CrCoTlF6 [Cm] by r2SCAN+U → volume per atom 15.4 A^3/atom